an O vacancy near the interface of HfO2/SiO2 on Si(001) (model 2), 3.7 Å into the amorphous HfO2 from interface 3, the second interface of SiO2 with HfO2, at a site bonded to 3 Hf; TASK (remark: one site in one model; a lower structure may be missing; the same calculation in HSE06 missed its lab check); E(+2/0) − EV, with EV of Si: 0.93 eV
near-interface N vacancy in Si3N4/Si(111), 3.6 Å from interface 2 in a-Si3N4, coordinated by 3 Si; r2SCAN meta-GGA (remark: one site in one model; one charge is only metastable; includes a wider rearrangement of the stack; its rebonding leaves an atom further out short of a bond; not converged with the cell's size; the same calculation in HSE06 missed its lab check); E(+1/-1) − EV, with EV of Si: 0.87 eV
substitutional As_Si near the interface of Si4O5N2 with an Si(001) substrate, 1.6 Å from interface 2 in a-Si4O5N2, coordinated by 1 N and 3 O; HSE06 hybrid DFT (remark: one site in one model; includes a wider rearrangement of the stack; not converged with the cell's size; this method missed its lab check); E(+1/0) − EV, with EV of Si: 0.63 eV; thermodynamic transition level (+1/0), energy below the conduction band minimum of Si: 0.50 eV; Et − Ev (+1/0), a-Si4O5N2: 2.89 eV; trap depth below the conduction band of amorphous Si4O5N2, +1/0 transition: 3.11 eV
complex of sulfur with a Si dangling bond (back-bonded to 2 Si + 1 O) in the near-interface region of HfO2 on Si(001), 0.5 Å into the silicon from its upper (001) interface with HfO2 (interface 1); TASK (remark: one site in one model; a metastable level in HSE06; a lower structure may be missing; the passivant also bonds to other atoms; the defect moves or rebonds away from this site; the same calculation in HSE06 missed its lab check); E(+1/0) − EV, with EV of Si: 0.17 eV
near-interface N vacancy in Si2N2O/Si(001), 0.4 Å from interface 1 in a-Si2N2O, coordinated by 3 Si; TASK (remark: one site in one model; a metastable level in HSE06; the same calculation in HSE06 missed its lab check); E(0/-1) − EV, with EV of Si: 0.98 eV
regular Si-Si bond with added S near the interface of SiO2 on Si(001), depth in a-SiO2 = 0.2 Å, relative to interface 2; HSE06 hybrid DFT (remark: one site in one model; a metastable level; includes a wider rearrangement of the stack; this method missed its lab check); E(+2/+1) − EV, with EV of Si: 0.14 eV
Si vacancy near the interface of a pseudomorphic Ge layer grown on Si(001), 4.8 Å on the Si side of interface 1, site bonded to 4 Si atoms; HSE06 hybrid DFT (remark: one site in one model; one charge is only metastable; this method missed its lab check); E(-1/-2) − EV, with EV of Si: 0.86 eV; thermodynamic transition level (-1/-2), energy below the conduction band minimum of Si: 0.27 eV
near-interface O vacancy in Al2O3/Si(001), 0.5 Å on the Al2O3 side of interface 2, the lower Si(001)/Al2O3 interface, site bonded to 1 Al, 1 Si; TASK (remark: one site in one model; a metastable level in HSE06; includes a wider rearrangement of the stack; not converged with the cell's size; a lower structure may be missing; the same calculation in HSE06 missed its lab check); E(+2/+1) − EV, with EV of Si: 0.04 eV
O vacancy near an interface of the Al2O3/SiO2/Si(001) stack, 1.4 Å from the lower Si(001) interface (interface 4) into the amorphous SiO2, bonded to 2 Si atoms; TASK (remark: one site in one model; one charge is only metastable; the same calculation in HSE06 missed its lab check); E(+1/0) − EV, with EV of Si: -1.40 eV; E(0/-1) − EV, with EV of Si: 1.66 eV
Si on Hf's site near the interface of Hf0.5Zr0.5O2/SiO2 on Si(001), 0.8 Å into the amorphous SiO2 from interface 2, the first interface of SiO2 with Hf0.5Zr0.5O2, at a site bonded to 5 O; HSE06 hybrid DFT (remark: one site in one model; one charge is only metastable; includes a wider rearrangement of the stack; not converged with the cell's size; this method missed its lab check); E(0/-2) − EV, with EV of Si: 1.66 eV; thermodynamic transition level (0/-2), energy below the conduction band minimum of Si: -0.54 eV; Et − Ev (0/-2), a-SiO2: 5.20 eV; trap depth below the conduction band of amorphous SiO2, 0/-2 transition: 2.27 eV; Et − Ev (0/-2), a-Hf0.5Zr0.5O2: 4.77 eV; trap depth below the conduction band of amorphous Hf0.5Zr0.5O2, 0/-2 transition: 0.54 eV
O vacancy near an interface of the ZrO2/SiO2/Si(001) stack, 0.8 Å inside a-SiO2, from interface 3, the second interface of SiO2 with ZrO2, site with 1 Si + 2 Zr neighbours; HSE06 hybrid DFT (remark: one site in one model; one charge is only metastable; a nearby site is lower; a lower state of another sort isn't counted; this method missed its lab check); E(0/-1) − EV, with EV of Si: 1.36 eV; thermodynamic transition level (0/-1), energy below the conduction band minimum of Si: -0.23 eV; Et − Ev (0/-1), a-ZrO2: 4.66 eV; trap depth below the conduction band of amorphous ZrO2, 0/-1 transition: 0.41 eV; Et − Ev (0/-1), a-SiO2: 5.20 eV; trap depth below the conduction band of amorphous SiO2, 0/-1 transition: 2.27 eV